| Compound | Case | Theory | Remark | Result |
|---|---|---|---|---|
| antipolar orthorhombic (Pbca) ZrO2 with Sr on 3.12% of the cation sites and Ta on 6.25% of the cation sites | stress-free, one quasi-random Zr29Ta2SrO64 cell | r2SCAN | not checked against measurements | calculated band gap (counting any defect levels) 3.99 eV |
| tetragonal (P42/nmc) Hf0.5Zr0.5O2 with Sr on 3.12% of the cation sites and compensating vacancies on 1.56% of the O sites | clamped to the polar phase's (001) plane at -3% biaxial strain, in its own lowest orientation, one quasi-random Zr16Hf15SrO63 cell | r2SCAN | not checked against measurements; the tetragonal cell has distorted in this method | calculated band gap (counting any defect levels) 4.50 eV |
| rock salt Al0.75Sc0.25N with Mg on 4.17% of the cation sites and Si on 4.17% of the cation sites | stress-free, one quasi-random Al32Sc12Si2Mg2N48 cell | HSE06 on r²SCAN+rVV10 geometries | this method missed its lab check | calculated band gap (counting any defect levels) 2.98 eV |
| polar orthorhombic (Pca21) ZrO2 with Mg on 6.25% of the cation sites and compensating vacancies on 3.12% of the O sites | clamped to the polar phase's (001) plane at +2% biaxial strain, in its own lowest orientation, one quasi-random Zr30Mg2O62 cell | HSE06 on r²SCAN+rVV10 geometries | not checked against measurements | calculated band gap (counting any defect levels) 5.24 eV |
| wurtzite AlN with Si on 6.25% of the cation sites and compensating vacancies on 2.08% of the cation sites | (0001) film at -1% biaxial strain, one quasi-random Al44Si3N48 cell, uniform polarization reversal through the layered hexagonal structure | HSE06 on r²SCAN+rVV10 geometries | - | calculated band gap (at the transition state) 4.67 eV |
| t-phase Hf0.5Zr0.5O2 (space group P42/nmc) with 6.25 cation% Mg and 12.5 cation% Nb | stress-free, one quasi-random Hf13Zr13Nb4Mg2O64 cell | HSE06 | not checked against measurements; the tetragonal cell is distorted, and is tetragonal only on average | calculated band gap (counting any defect levels) 4.71 eV |
| polar orthorhombic (Pca21) HfO2 with Y on 6.25% of the cation sites and compensating vacancies on 1.56% of the O sites | (111) film at 0% biaxial strain, one quasi-random Hf30Y2O63 cell, uniform polarization reversal with oxygen crossing the cation planes, through Pbcm | HSE06 on r²SCAN+rVV10 geometries | - | calculated band gap (at the transition state) 4.88 eV |
| polar orthorhombic (Pca21) ZrO2 with Eu on 6.25% of the cation sites and compensating vacancies on 1.56% of the O sites | stress-free, one quasi-random Zr30Eu2O63 cell | r2SCAN | not checked against measurements; 4f levels left out | calculated band gap (counting any defect levels) 4.02 eV |
| monoclinic (P21/c) HfO2 with Y on 12.5% of the cation sites and compensating vacancies on 3.12% of the O sites, with the dopants clustered on neighbouring sites | stress-free, Hf28Y4O62 cell | HSE06 on r²SCAN+rVV10 geometries | not checked against measurements | calculated band gap (counting any defect levels) 5.28 eV |
| wurtzite GaN with Li on 4.17% of the cation sites and Si on 8.33% of the cation sites | stress-free, one quasi-random Ga42Si4Li2N48 cell, uniform polarization reversal through the layered hexagonal structure | HSE06 on r²SCAN+rVV10 geometries | - | calculated band gap (at the transition state) 2.67 eV |
| (Mg, W) co-doped layered hexagonal AlN with 6.25% Mg and 2.08% W on the cation sites, layers held flat | stress-free, one quasi-random Al44Mg3WN48 cell | HSE06 on r²SCAN+rVV10 geometries | this method missed its lab check | calculated band gap (counting any defect levels) 2.05 eV |
| lithium and phosphorus co-doped GaN, rocksalt phase, at 12.5% and 12.5% of the cation sites, respectively | stress-free, one quasi-random Ga36Li6P6N48 cell | LDA | the same calculation in HSE06 missed its lab check | calculated band gap (counting any defect levels) 1.09 eV |
| layered hexagonal (held flat) GaN with Zn on 8.33% of the cation sites and Zr on 8.33% of the cation sites | clamped to the wurtzite phase's (0001) plane at +2% biaxial strain, one quasi-random Ga40Zn4Zr4N48 cell | r²SCAN+rVV10 | the same calculation in HSE06 missed its lab check | calculated band gap (counting any defect levels) 1.80 eV |
| Y,H-codoped t-ZrO2 (P42/nmc) with 6.25% Y on the cation sublattice and 3.12% H on the anion sublattice | stress-free, one quasi-random Zr30Y2O62H2 cell | HSE06 on r²SCAN+rVV10 geometries | not checked against measurements | calculated band gap (counting any defect levels) 5.38 eV |
| wurtzite ZnO with Y on 4.17% of the cation sites and compensating vacancies on 2.08% of the cation sites | stress-free, one quasi-random Zn45Y2O48 cell, lowest unconstrained path found for polarization reversal in 48 formula units | HSE06 on r²SCAN+rVV10 geometries | - | calculated band gap (at the transition state) 2.68 eV |
| polar orthorhombic (Pca21) Hf0.5Zr0.5O2 with Ca on 6.25% of the cation sites and compensating vacancies on 3.12% of the O sites | clamped to the polar phase's (001) plane at 0% biaxial strain, in its own lowest orientation, one quasi-random Hf15Zr15Ca2O62 cell | HSE06 on r²SCAN+rVV10 geometries | not checked against measurements | calculated band gap (counting any defect levels) 5.09 eV |
| Y/Ta co-doped orthorhombic Pbcn Hf0.5Zr0.5O2 with 6.25% Y and 6.25% Ta on the cation sites | clamped to the polar phase's (001) plane at -2% biaxial strain, in its own lowest orientation, one quasi-random Hf14Zr14Y2Ta2O64 cell | HSE06 on r²SCAN+rVV10 geometries | not checked against measurements | calculated band gap (counting any defect levels) 5.85 eV |
| wurtzite Al0.75Sc0.25N with Si on 6.25% of the cation sites and compensating vacancies on 2.08% of the cation sites | (0001) film at -2% biaxial strain, one quasi-random Al32Sc12Si3N48 cell, uniform polarization reversal through the layered hexagonal structure | HSE06 on r²SCAN+rVV10 geometries | - | calculated band gap (at the transition state) 3.16 eV |
| (Mg, Hf) co-doped layered hexagonal Al0.75Sc0.25N with 4.17% Mg and 4.17% Hf on the cation sites, layers held flat | stress-free, one quasi-random Al32Sc12Hf2Mg2N48 cell | PBEsol | the same calculation in HSE06 missed its lab check | calculated band gap (counting any defect levels) 1.72 eV |
| o-ZrO2 (Pca2_1) anion-doped with S on 3.12% of the anion sublattice | stress-free, Zr32O62S2 cell | HSE06 on r²SCAN+rVV10 geometries | not checked against measurements | calculated band gap (counting any defect levels) 3.70 eV |
| SnSSe on ZrSe2 with the S plane at the interface (S-Sn-Se upward), AbC AbC stacking | sites lettered from the bottom, anions in capitals, strained to a common lattice | rev-vdW-DF2 with spin-orbit coupling | not checked against measurements; rough, as the gap is nearly or fully closed | calculated band gap 0.04 eV |
| rock-salt BaO with 2 Mg for Ba in 16 formula units | one quasi-random cell, stress-free, space group Cm | HSE06 on r²SCAN+rVV10 geometries | not checked against measurements | calculated band gap 3.81 eV |
| an antiparallel bilayer of GaSe-type AlSe on GaSe in AbbA CbbC stacking | sites lettered from the bottom, anions in capitals, strained to a common lattice | HSE06 on r²SCAN+rVV10 geometries | not checked against measurements | calculated band gap 2.29 eV |
| perovskite CaTiO3 with 1 La for Ca and 1 Li for Ca in 8 formula units | lowest arrangement found, stress-free, space group Pm | HSE06 on r²SCAN+rVV10 geometries | not checked against measurements | calculated band gap 4.08 eV |
| (Sr, Ti) co-doped layered hexagonal GaN with 4.17% Sr and 4.17% Ti on the cation sites, layers held flat | stress-free, one quasi-random Ga44Sr2Ti2N48 cell | LDA | the same calculation in HSE06 missed its lab check | calculated band gap (counting any defect levels) 1.62 eV |
| perovskite BaTiO3 with 6 Pb for Ba in 8 formula units | one quasi-random cell, stress-free, space group P4mm | DD-PBE0 on r²SCAN+rVV10 geometries | not checked against measurements | calculated band gap 2.81 eV |
| wurtzite AlN with Sr on 8.33% of the cation sites and Ti on 8.33% of the cation sites | stress-free, one quasi-random Al40Sr4Ti4N48 cell, uniform polarization reversal through the layered hexagonal structure | HSE06 on r²SCAN+rVV10 geometries | - | calculated band gap (at the transition state) 2.30 eV |
| layered hexagonal phase of AlN with a neodymium cation fraction of 4.17%, constrained to stay flat | stress-free, one quasi-random Al46Nd2N48 cell | r²SCAN+rVV10 | the same calculation in HSE06 missed its lab check; 4f levels left out | calculated band gap (counting any defect levels) 3.56 eV |
| polar orthorhombic (Pca21) HfO2 with Ba on 6.25% of the cation sites and W on 6.25% of the cation sites | stress-free, one quasi-random Hf28Ba2W2O64 cell, uniform polarization reversal with oxygen crossing the cation planes, through Pbcm | HSE06 on r²SCAN+rVV10 geometries | - | calculated band gap (at the transition state) 3.61 eV |
| SnSSe (S-Sn-Se from the bottom) on GaSe bilayer with the GaSe layer on AbbA and the SnSSe layer on BaC sites | sites lettered from the bottom, anions in capitals, strained to a common lattice | HSE06 on r²SCAN+rVV10 geometries | not checked against measurements | calculated band gap 1.08 eV |
| zinc blende Al0.75Sc0.25N with P on 2.08% of the anion sites | stress-free, one quasi-random Al36Sc12PN47 cell | HSE06 on r²SCAN+rVV10 geometries | this method missed its lab check | calculated band gap (counting any defect levels) 3.41 eV |
| polar orthorhombic (Pca21) ZrO2 with In on 6.25% of the cation sites and compensating vacancies on 1.56% of the O sites | (001) film at +2% biaxial strain, one quasi-random Zr30In2O63 cell, uniform polarization reversal with the polar and spacer layers swapping roles | HSE06 on r²SCAN+rVV10 geometries | the band's highest image may be no saddle | calculated band gap (at the transition state) 4.93 eV |